Simulation summary

Ag2FeO3 in Cmc21 | r²SCAN | ρ: 6.28 g/cm3 | signed distance to the hull of all other phases (positive above): 107 meV/atom | atomization energy per atom: 3.84 eV atom⁻¹